GaAl2BN4 in P3m1 / PET-OMAD-S (machine-learned potential) / elastic modulus C44 99.07 GPa
SrEu3O4 in Pm-3m / r2SCAN+rVV10 / largest single-site spin moment (m_max) 6.644 Bohr magnetons
BiMn2ScO6 in R3, -2.4% biaxial strain in the (0001) plane / HSE06 / calculated band-gap energy 0.9 eV
W2S3Se in Pmm2, +2% uniaxial strain along [001] / PBE+D3(BJ) / wavenumber of the lowest-lying optical phonon at the Brillouin zone centre (negative if imaginary) 27.24 cm-1
HfSiC2 in P3m1 / revPBE / electron effective mass m* 0.75 m_e
Al2AsN in P4/mmm, -4.5% uniaxial strain along [100] / r2SCAN / volume 13 Å³/atom
LuTaO4 (lutetium orthotantalate) in P-4m2 / LDA (remark: doubtful) / electron effective mass m* 0.63 m_e
NaCl-type vanadium(II) oxide, on the lattice of VN / PBEsol (remark: doubtful; without LO-TO splitting) / ω_max(Γ) 301 cm-1
BaMnSb2 in I4/mmm, +3.6% shear strain between [110] and [001] / PBE (remark: not the ground state) / net spin moment 1.0 μB per atom
TaNb5N6 in Imm2 / r2SCAN / N(E) within ~0.4 eV of E_F 0.116 states/eV per atom
Ge4SSe2Te in Pmmm / PET-OMat-S (machine-learned potential) / volume 23 Å³/atom
Ba2Ni4Ge5 in Cmcm / PBE / largest single-site spin moment (m_max) 0.000 Bohr magnetons
RuMoN2 in P4/mmm / SCAN / N(E) within ~0.2 eV of E_F 0.897 states/eV per atom / average electron speed at the Fermi level 3.176 10⁵ m/s
Mn2PCl in P3m1 / PET-OMat-S (machine-learned potential) (remark: not the ground state; doubtful: it relaxed to a cell whose proportions differ from the given one's by over 8%) / modulus of rigidity (Hill average) 10.00 GPa / VRH-averaged elastic modulus E 26.02 GPa / elastic modulus C11 27.05 GPa / elastic modulus C12 5.80 GPa / elastic modulus C13 31.07 GPa / elastic modulus C33 93.82 GPa
TiSnSe4, sheet, +0.75% biaxial strain in its plane / PW91 (remark: doubtful) / N(E) within ~0.2 eV of E_F 0.228 states/eV per atom
HfSnS4 in P-3m1, +0.8% biaxial strain in the (0001) plane / LDA / calculated E_g (direct) 1.498 eV